DFT results

1. 4H-SiC (P63mc), S on C's site next to Ti on Si's site, 4H polytype, charge +1, spin 1/2, on the quasi-cubic site of C and the quasi-cubic site of Si, about Cs symmetry: DD-PBE0 on HSE06 geometries (remark: not fully relaxed) summed spin population Σρ(C) 0.13 electrons, summed spin population Σρ(S) 0.03 electrons, summed spin population Σρ(Si) 0.14 electrons, summed spin population Σρ(Ti) 0.70 electrons